Simulation summary

We ran r2SCAN+U on CaLaFeSbO₆ (P1, No. 1) and found that its d_33,max is 2.3 pC/N, its maximum longitudinal piezoelectric stress coefficient is 0.20 C/m2, its largest transverse piezoelectric stress coefficient e31,f of a film clamped in plane is 0.29 C/m2, its hydrostatic piezoelectric coefficient d_h is 0.6 pC/N and its largest shear piezoelectric strain constant is 3.8 pC/N.